Simulation summary

| Formula | Symmetry | Theory | Result |
|---|---|---|---|
| SrTb2S4 (strontium terbium sulfide) | #62 | DFT-r2SCAN | rms displacement of Sr along the a axis at 298 K 0.113 angstrom; rms vibrational amplitude of Sr in the b direction at 298 K 0.091 angstrom; r.m.s. amplitude of thermal vibration of Sr along the c-axis at T = 298 K 0.101 angstrom; rms displacement of Tb along the a axis at 298 K 0.093 angstrom; rms vibrational amplitude of Tb in the b direction at 298 K 0.079 angstrom; r.m.s. amplitude of thermal vibration of Tb along the c-axis at T = 298 K 0.086 angstrom |
| BaMg2Se3 (barium magnesium selenide) | #71 | r2SCAN+rVV10 | rms displacement of Ba along the a axis at 298 K 0.106 angstrom; rms vibrational amplitude of Ba in the b direction at 298 K 0.131 angstrom; r.m.s. amplitude of thermal vibration of Ba along the c-axis at T = 298 K 0.112 angstrom; rms displacement of Mg along the a axis at 298 K 0.109 angstrom; rms vibrational amplitude of Mg in the b direction at 298 K 0.111 angstrom; r.m.s. amplitude of thermal vibration of Mg along the c-axis at T = 298 K 0.099 angstrom |
| InAlN2 | Pna21 | DFT-r2SCAN | rms displacement of N along the a axis at 298 K 0.066 angstrom; rms vibrational amplitude of N in the b direction at 298 K 0.066 angstrom; r.m.s. amplitude of thermal vibration of N along the c-axis at T = 298 K 0.067 angstrom |
| ordered Sr0.5Ca0.5O | #166 | DFT-r2SCAN | r.m.s. amplitude of thermal vibration of Sr along the c-axis at T = 298 K 0.074 angstrom; √⟨u_⊥c²⟩ of Sr at 298 K 0.071 angstrom; r.m.s. amplitude of thermal vibration of Ca along the c-axis at T = 298 K 0.073 angstrom; √⟨u_⊥c²⟩ of Ca at 298 K 0.077 angstrom; r.m.s. amplitude of thermal vibration of O along the c-axis at T = 298 K 0.082 angstrom; √⟨u_⊥c²⟩ of O at 298 K 0.082 angstrom |
| Sr2CoUO6 | P21/c | r2SCAN+U | rms displacement of Sr along the a axis at 298 K 0.087 angstrom; rms vibrational amplitude of Sr in the b direction at 298 K 0.091 angstrom; r.m.s. amplitude of thermal vibration of Sr along the c-axis at T = 298 K 0.088 angstrom; rms displacement of Co along the a axis at 298 K 0.072 angstrom; rms vibrational amplitude of Co in the b direction at 298 K 0.073 angstrom; r.m.s. amplitude of thermal vibration of Co along the c-axis at T = 298 K 0.070 angstrom |
| Ca2RhSnO6 (calcium rhodium tin oxide) | #14 | DFT-r2SCAN | rms displacement of Ca along the a axis at 298 K 0.080 angstrom; rms vibrational amplitude of Ca in the b direction at 298 K 0.075 angstrom; r.m.s. amplitude of thermal vibration of Ca along the c-axis at T = 298 K 0.084 angstrom; rms displacement of Rh along the a axis at 298 K 0.052 angstrom; rms vibrational amplitude of Rh in the b direction at 298 K 0.050 angstrom; r.m.s. amplitude of thermal vibration of Rh along the c-axis at T = 298 K 0.051 angstrom |
| CrUSe3 (chromium uranium selenide) | #62 | DFT-r2SCAN | rms displacement of Cr along the a axis at 298 K 0.097 angstrom; rms vibrational amplitude of Cr in the b direction at 298 K 0.089 angstrom; r.m.s. amplitude of thermal vibration of Cr along the c-axis at T = 298 K 0.095 angstrom; rms displacement of U along the a axis at 298 K 0.081 angstrom; rms vibrational amplitude of U in the b direction at 298 K 0.109 angstrom; r.m.s. amplitude of thermal vibration of U along the c-axis at T = 298 K 0.101 angstrom |
| perovskite HoMnO3 | - | r2SCAN+U | rms displacement of Ho along the a axis at 298 K 0.062 angstrom; rms vibrational amplitude of Ho in the b direction at 298 K 0.069 angstrom; r.m.s. amplitude of thermal vibration of Ho along the c-axis at T = 298 K 0.068 angstrom; rms displacement of Mn along the a axis at 298 K 0.068 angstrom; rms vibrational amplitude of Mn in the b direction at 298 K 0.059 angstrom; r.m.s. amplitude of thermal vibration of Mn along the c-axis at T = 298 K 0.059 angstrom |
| YAuO3 | P21/m | DFT-r2SCAN | rms displacement of Y along the a axis at 298 K 0.066 angstrom; rms vibrational amplitude of Y in the b direction at 298 K 0.061 angstrom; r.m.s. amplitude of thermal vibration of Y along the c-axis at T = 298 K 0.074 angstrom; rms displacement of Au along the a axis at 298 K 0.070 angstrom; rms vibrational amplitude of Au in the b direction at 298 K 0.057 angstrom; r.m.s. amplitude of thermal vibration of Au along the c-axis at T = 298 K 0.061 angstrom |
| KV2SbO8 | Pnma | DFT-r2SCAN | rms displacement of K along the a axis at 298 K 0.157 angstrom; rms vibrational amplitude of K in the b direction at 298 K 0.177 angstrom; r.m.s. amplitude of thermal vibration of K along the c-axis at T = 298 K 0.142 angstrom; rms displacement of V along the a axis at 298 K 0.085 angstrom; rms vibrational amplitude of V in the b direction at 298 K 0.081 angstrom; r.m.s. amplitude of thermal vibration of V along the c-axis at T = 298 K 0.086 angstrom |
| X2-Sc2SiO5 | #15 | DFT-r2SCAN | rms displacement of O along the a axis at 298 K 0.084 angstrom; rms vibrational amplitude of O in the b direction at 298 K 0.084 angstrom; r.m.s. amplitude of thermal vibration of O along the c-axis at T = 298 K 0.086 angstrom |
| Ba2FeInO5 | Imma | r2SCAN+U | rms displacement of Ba along the a axis at 298 K 0.092 angstrom; rms vibrational amplitude of Ba in the b direction at 298 K 0.082 angstrom; r.m.s. amplitude of thermal vibration of Ba along the c-axis at T = 298 K 0.085 angstrom; rms displacement of Fe along the a axis at 298 K 0.069 angstrom; rms vibrational amplitude of Fe in the b direction at 298 K 0.067 angstrom; r.m.s. amplitude of thermal vibration of Fe along the c-axis at T = 298 K 0.072 angstrom |
| KLa2TaO6 (potassium lanthanum tantalum oxide) | #12 | DFT-r2SCAN | rms displacement of Ta along the a axis at 298 K 0.065 angstrom; rms vibrational amplitude of Ta in the b direction at 298 K 0.065 angstrom; r.m.s. amplitude of thermal vibration of Ta along the c-axis at T = 298 K 0.062 angstrom; rms displacement of O along the a axis at 298 K 0.088 angstrom; rms vibrational amplitude of O in the b direction at 298 K 0.089 angstrom; r.m.s. amplitude of thermal vibration of O along the c-axis at T = 298 K 0.095 angstrom |
| PrIn2Cl5 (praseodymium indium chloride) | #62 | r2SCAN+rVV10 | rms displacement of Cl along the a axis at 298 K 0.160 angstrom; rms vibrational amplitude of Cl in the b direction at 298 K 0.152 angstrom; r.m.s. amplitude of thermal vibration of Cl along the c-axis at T = 298 K 0.149 angstrom |
| LiYF4 | I41/a | DFT-r2SCAN | r.m.s. amplitude of thermal vibration of Li along the c-axis at T = 298 K 0.127 angstrom; √⟨u_⊥c²⟩ of Li at 298 K 0.105 angstrom; r.m.s. amplitude of thermal vibration of Y along the c-axis at T = 298 K 0.069 angstrom; √⟨u_⊥c²⟩ of Y at 298 K 0.080 angstrom; r.m.s. amplitude of thermal vibration of F along the c-axis at T = 298 K 0.103 angstrom; √⟨u_⊥c²⟩ of F at 298 K 0.107 angstrom |
| Cu2ZnSnS4 (copper zinc tin sulfide) | #82 | DFT-r2SCAN | r.m.s. amplitude of thermal vibration of Cu along the c-axis at T = 298 K 0.123 angstrom; √⟨u_⊥c²⟩ of Cu at 298 K 0.124 angstrom; r.m.s. amplitude of thermal vibration of Zn along the c-axis at T = 298 K 0.106 angstrom; √⟨u_⊥c²⟩ of Zn at 298 K 0.108 angstrom; r.m.s. amplitude of thermal vibration of Sn along the c-axis at T = 298 K 0.090 angstrom; √⟨u_⊥c²⟩ of Sn at 298 K 0.092 angstrom |
| SrTi(PO4)2 | C2/c | DFT-r2SCAN | rms displacement of P along the a axis at 298 K 0.082 angstrom; rms vibrational amplitude of P in the b direction at 298 K 0.064 angstrom; r.m.s. amplitude of thermal vibration of P along the c-axis at T = 298 K 0.073 angstrom; rms displacement of O along the a axis at 298 K 0.099 angstrom; rms vibrational amplitude of O in the b direction at 298 K 0.092 angstrom; r.m.s. amplitude of thermal vibration of O along the c-axis at T = 298 K 0.097 angstrom |
| MgIrTaO6 (magnesium iridium tantalum oxide) | #102 | DFT-r2SCAN | r.m.s. amplitude of thermal vibration of O along the c-axis at T = 298 K 0.068 angstrom; √⟨u_⊥c²⟩ of O at 298 K 0.075 angstrom |
| KGd2CuS4 (potassium gadolinium copper sulfide) | #63 | DFT-r2SCAN | rms displacement of K along the a axis at 298 K 0.116 angstrom; rms vibrational amplitude of K in the b direction at 298 K 0.117 angstrom; r.m.s. amplitude of thermal vibration of K along the c-axis at T = 298 K 0.165 angstrom; rms displacement of Gd along the a axis at 298 K 0.078 angstrom; rms vibrational amplitude of Gd in the b direction at 298 K 0.088 angstrom; r.m.s. amplitude of thermal vibration of Gd along the c-axis at T = 298 K 0.086 angstrom |
| NaZr2(AsO4)3 | R-3c | DFT-r2SCAN | r.m.s. amplitude of thermal vibration of O along the c-axis at T = 298 K 0.123 angstrom; √⟨u_⊥c²⟩ of O at 298 K 0.123 angstrom |
| CaMg6ZnO8 (calcium magnesium zinc oxide) | #123 | DFT-r2SCAN | r.m.s. amplitude of thermal vibration of O along the c-axis at T = 298 K 0.069 angstrom; √⟨u_⊥c²⟩ of O at 298 K 0.071 angstrom |
| KGdGeS4 | #4 | r2SCAN+rVV10 | rms displacement of K along the a axis at 298 K 0.175 angstrom; rms vibrational amplitude of K in the b direction at 298 K 0.182 angstrom; r.m.s. amplitude of thermal vibration of K along the c-axis at T = 298 K 0.126 angstrom; rms displacement of Gd along the a axis at 298 K 0.094 angstrom; rms vibrational amplitude of Gd in the b direction at 298 K 0.105 angstrom; r.m.s. amplitude of thermal vibration of Gd along the c-axis at T = 298 K 0.109 angstrom |
| CdZnSeS | #156 | DFT-r2SCAN | r.m.s. amplitude of thermal vibration of S along the c-axis at T = 298 K 0.104 angstrom; √⟨u_⊥c²⟩ of S at 298 K 0.115 angstrom |
| Rb2AgNbS4 (rubidium silver niobium sulfide) | #70 | r2SCAN+rVV10 | rms displacement of Nb along the a axis at 298 K 0.096 angstrom; rms vibrational amplitude of Nb in the b direction at 298 K 0.126 angstrom; r.m.s. amplitude of thermal vibration of Nb along the c-axis at T = 298 K 0.130 angstrom; rms displacement of S along the a axis at 298 K 0.135 angstrom; rms vibrational amplitude of S in the b direction at 298 K 0.162 angstrom; r.m.s. amplitude of thermal vibration of S along the c-axis at T = 298 K 0.164 angstrom |
| Tl6SeI4 | #128 | r2SCAN+rVV10 | r.m.s. amplitude of thermal vibration of Tl along the c-axis at T = 298 K 0.170 angstrom; √⟨u_⊥c²⟩ of Tl at 298 K 0.185 angstrom; r.m.s. amplitude of thermal vibration of Se along the c-axis at T = 298 K 0.132 angstrom; √⟨u_⊥c²⟩ of Se at 298 K 0.141 angstrom; r.m.s. amplitude of thermal vibration of I along the c-axis at T = 298 K 0.187 angstrom; √⟨u_⊥c²⟩ of I at 298 K 0.171 angstrom |
| ordered MgTe0.5S0.5 | #160 | r2SCAN+rVV10 | r.m.s. amplitude of thermal vibration of Mg along the c-axis at T = 298 K 0.125 angstrom; √⟨u_⊥c²⟩ of Mg at 298 K 0.130 angstrom; r.m.s. amplitude of thermal vibration of Te along the c-axis at T = 298 K 0.120 angstrom; √⟨u_⊥c²⟩ of Te at 298 K 0.126 angstrom; r.m.s. amplitude of thermal vibration of S along the c-axis at T = 298 K 0.114 angstrom; √⟨u_⊥c²⟩ of S at 298 K 0.115 angstrom |
| SrB12H12 | #159 | DFT-r2SCAN | r.m.s. amplitude of thermal vibration of Sr along the c-axis at T = 298 K 0.114 angstrom; √⟨u_⊥c²⟩ of Sr at 298 K 0.127 angstrom; r.m.s. amplitude of thermal vibration of B along the c-axis at T = 298 K 0.119 angstrom; √⟨u_⊥c²⟩ of B at 298 K 0.123 angstrom; r.m.s. amplitude of thermal vibration of H along the c-axis at T = 298 K 0.176 angstrom; √⟨u_⊥c²⟩ of H at 298 K 0.184 angstrom |
| Ag2FeAlO4 (silver iron aluminum oxide) | #164 | r2SCAN+U | r.m.s. amplitude of thermal vibration of Ag along the c-axis at T = 298 K 0.066 angstrom; √⟨u_⊥c²⟩ of Ag at 298 K 0.093 angstrom; r.m.s. amplitude of thermal vibration of Fe along the c-axis at T = 298 K 0.081 angstrom; √⟨u_⊥c²⟩ of Fe at 298 K 0.065 angstrom; r.m.s. amplitude of thermal vibration of Al along the c-axis at T = 298 K 0.069 angstrom; √⟨u_⊥c²⟩ of Al at 298 K 0.063 angstrom |
| ScTaO4 (scandium tantalum oxide) | #14 | DFT-r2SCAN | rms displacement of Sc along the a axis at 298 K 0.070 angstrom; rms vibrational amplitude of Sc in the b direction at 298 K 0.075 angstrom; r.m.s. amplitude of thermal vibration of Sc along the c-axis at T = 298 K 0.069 angstrom; rms displacement of Ta along the a axis at 298 K 0.059 angstrom; rms vibrational amplitude of Ta in the b direction at 298 K 0.064 angstrom; r.m.s. amplitude of thermal vibration of Ta along the c-axis at T = 298 K 0.064 angstrom |
| Ba3MnRu2O9 (barium manganese ruthenium oxide) | #164 | r2SCAN+U | r.m.s. amplitude of thermal vibration of O along the c-axis at T = 298 K 0.085 angstrom; √⟨u_⊥c²⟩ of O at 298 K 0.085 angstrom |
| Ca2MgSbAs | Cmc21 | r2SCAN+rVV10 | rms displacement of Sb along the a axis at 298 K 0.090 angstrom; rms vibrational amplitude of Sb in the b direction at 298 K 0.097 angstrom; r.m.s. amplitude of thermal vibration of Sb along the c-axis at T = 298 K 0.093 angstrom; rms displacement of As along the a axis at 298 K 0.084 angstrom; rms vibrational amplitude of As in the b direction at 298 K 0.101 angstrom; r.m.s. amplitude of thermal vibration of As along the c-axis at T = 298 K 0.117 angstrom |
| Y(SeO3)F | P21/c | DFT-r2SCAN | rms displacement of O along the a axis at 298 K 0.083 angstrom; rms vibrational amplitude of O in the b direction at 298 K 0.101 angstrom; r.m.s. amplitude of thermal vibration of O along the c-axis at T = 298 K 0.110 angstrom; rms displacement of F along the a axis at 298 K 0.138 angstrom; rms vibrational amplitude of F in the b direction at 298 K 0.092 angstrom; r.m.s. amplitude of thermal vibration of F along the c-axis at T = 298 K 0.083 angstrom |